When a C atom (bonded to 3 H and C; C-C 1.53 Å; one of 3 alike) of gaseous (tert-butylimido)tris(diethylamido)tantalum (Ta(NtBu)(NEt2)3) (free gas-phase molecule) is calculated with r2SCAN+rVV10, the bond length C-H is 1.09 Å. When a C atom (in C3H9Si; bonded to 3 H and Si; one of 3 alike) of the adsorbed product of the step O-H* + SiMe3(NMe2) → O-SiMe3* + HNMe2 on hydroxylated anatase TiO2(001) surface (4.7 terminal OH/nm²) (at a coverage of 0.78/nm²) is calculated with PBEsol ΔSCF on r2SCAN+rVV10 geometries (remark: not checked against measurements; the real surface's full reconstruction is left out; the product may have lower forms), the core-level C 1s binding-energy shift (relative to C bonded to 3 H and Si in gaseous SiMe3(NMe2)) is -0.56 eV. We ran ωB97X-D3(BJ) on gaseous Ga(OH)2⁺ (singlet, cation of: dihydroxogallium) and found that its zero-point energy is 0.713 eV, its lowest harmonic wavenumber is 142 cm-1 and its highest harmonic wavenumber is 3823 cm-1. We ran r2SCAN + spin-orbit coupling + Boltzmann transport with a constant mean free path on YNiGa4 (Cmcm, No. 63) (r2SCAN-relaxed structure, a < c < b) (remark: the same calculation in r2SCAN missed its lab check) and found that its apparent carrier density from the size of the mean Hall coefficient at 295 K is 3.03 ×10²² cm⁻³ and its Hall mobility at 295 K per nm of mean free path is 1.28 cm²/(V s).